Task: estimate the HSE result for an O-site vacancy complexed with La on the Zr site (VO–LaZr) in monoclinic ZrO₂ (charge 0, spin 1/2, on the O site with 3 Zr at a mean 2.09 Å, about C1 symmetry, nucleus: O with 4 Zr at 2.15 to 2.33 Å, 2.15 Å from the atom with the most spin).
Answer: principal component of A(¹⁷O) with the smallest absolute value -4.78 MHz, intermediate-magnitude principal value of the ¹⁷O hyperfine tensor -5.17 MHz, ¹⁷O principal hyperfine coupling constant (largest in magnitude) -18.9 MHz and core contribution to the ¹⁷O Fermi contact term 2.52 MHz

Task: estimate the HSE result for an O-site vacancy complexed with Mg on the Al site (VO–MgAl) in theta-Al₂O₃ (charge 0, spin 1/2, on the O site with 3 Al at a mean 1.83 Å and the Al site with 6 O at a mean 1.93 Å, about C1 symmetry, nucleus: O with 3 Al at 1.80 to 1.95 Å and 1 Mg at 2.10 Å, 4.24 Å from the atom with the most spin) (remark: this charge is never the stable one).
Answer: principal component of A(¹⁷O) with the smallest absolute value -12.8 MHz, intermediate-magnitude principal value of the ¹⁷O hyperfine tensor -12.8 MHz, ¹⁷O principal hyperfine coupling constant (largest in magnitude) -20.1 MHz and core contribution to the ¹⁷O Fermi contact term 1.56 MHz

Task: estimate the HSE result for Zr on the Hf site complexed with Lu on the Hf site (ZrHf–LuHf) in m-HfO₂ (charge 0, spin 1/2, about C1 symmetry, nucleus: O with 2 Hf at 2.00 to 2.09 Å and 1 Lu at 2.14 Å, 2.86 Å from the atom with the most spin).
Answer: principal component of A(¹⁷O) with the smallest absolute value -0.07 MHz, intermediate-magnitude principal value of the ¹⁷O hyperfine tensor -0.18 MHz, ¹⁷O principal hyperfine coupling constant (largest in magnitude) -13.0 MHz and core contribution to the ¹⁷O Fermi contact term 3.44 MHz